* ordered Hf₀.₅Zr₀.₅O₂ in Pc, vacancy-vacancy pair (VO–VO), O site with Hf×2, Zr×2 at ⟨d⟩ = 2.19 Å plus O site with Hf×2, Zr×2 at ⟨d⟩ = 2.19 Å, spin moment 0 μB at q = 0, 1 μB at q = -1, metastable configuration for q = 0: HSE06 (remark: one charge is never the lowest (negative U); such energies were too low in their lab check) optical ionization energy (vertical) for electron detrapping from charge -1 1.37 eV
* theta-Al₂O₃ in C2/m, Ga-N pair (GaAl–NO), lowest formation energy configuration for each q: r2SCAN (remark: not checked against measurements) relaxation volume in charge state +1 with the Fermi level at the valence band maximum 6.0 Å^3, relaxation volume ΔV_rel of the +1 charge state, Fermi energy at the conduction band edge 13.2 Å^3, linear strain dependence of the formation energy under in-plane biaxial tension on (001), defect charge +1, Fermi level pinned at the valence band edge -258 meV/%, strain derivative of the defect formation energy under uniaxial tension along [100], charge state +1, Fermi level at the VBM -140 meV/%
* α-quartz SiO₂ in P3₂21, B-K pair (B_Si–Kᵢ), lowest formation energy configuration for each q: HSEsol (remark: the supercell may bias an open shell's anisotropy; not checked against measurements) linear strain dependence of the formation energy under in-plane biaxial tension on (001), defect charge +1, Fermi level pinned at the valence band edge -128 meV/%, rate of change of the formation energy with uniaxial-stress tensile strain along [100], q = +1, Fermi energy at the valence band edge, lowest value over orientations -106 meV/%, maximum strain derivative of the defect formation energy over orientations, uniaxial tension along [100], charge state +1, Fermi level at the VBM 12 meV/%
* hydrogen atom transfer from adsorbed 1,3-cyclohexadiene to the Pt(111) surface to leave the adsorbed CH₂CHCHCHCHCH ring, chd: 1,3-cyclohexadiene: rev-vdW-DF2 r(C···H) of the scissile bond in the transition structure 1.53 Å, rigid-slab imaginary frequency at the first-order saddle point, given as a positive number 805 cm⁻¹, Bader charge on the adsorbate in the transition state (net) 0.25 e, ZPE difference between transition state and initial state -0.13 eV
* CuPd in Pm-3m, in shear on (110) along [1-11], other stresses relaxed: PBEsol (remark: not checked against measurements; so low a stress is rough, and there may be a later peak; in r2SCAN an instability sets in before the peak) engineering shear strain at peak shear stress 8.8 %
* CaF2 in Fm-3m, Na migration by the vacancy mechanism, path: the lowest for long-range travel, on Ca's site, paired with a vacancy of Ca, charge -3: PBEsol (remark: the pair may not be bound; not checked against measurements) ΔP_min, lowest principal value of the transition-state elastic dipole tensor less the orientational average of the ground-state one (P > 0 for expansion) -1.3 eV, middle eigenvalue of ΔP = P_saddle − ⟨P_ground state⟩, with ⟨ ⟩ the average over orientations (positive for lattice expansion) 6.8 eV, max. principal value of the migration dipole tensor, transition state minus orientational average of the ground state (> 0 for expansion) 11.3 eV
* (001)-oriented monoclinic P21/c HfO₂ between two O-ended RuO₂(100) electrodes, short-circuited, 8 cation planes thick, clamped to the polar phase's lattice, twofold axis a along the polar phase's long axis, rutile RuO2 strained to fit the film, single domain: spin-polarized r²SCAN+rVV10 on geometries relaxed without spin (remark: the same calculation in HSE06 missed its lab check; an electrode reconstructed; an interface reacted) average electron Schottky barrier of the top and bottom interfaces 3.04 eV, mean VBO of the two electrode interfaces (E_F − E_V) 1.58 eV
* monoclinic HfO2 in P21/c, Nb on Hf's site next to S on O's site, charge -1, spin 1, on the O site with 3 Hf at a mean 2.08 Å, about C1 symmetry, nucleus: Nb with 6 O at 2.16 to 2.25 Å and 1 S at 2.34 Å, part of the defect and with the most spin: HSE06 (remark: transition-metal guests' couplings missed their lab check; the orbital term is left out, and may be large) axial part (A∥ − A_iso)/2 of the niobium-93 hyperfine tensor 25.2 MHz